First-principles data

InBP₂ in No. 160 | DFT-PBE | electronic density of states near the Fermi level (within about 0.2 eV): 0.054 states/eV per atom
Ag in Fm-3m, (001) surface, 10.3 Å film | DFT-r2SCAN | electronic density of states near the Fermi level (within about 0.2 eV): 0.245 states/eV per atom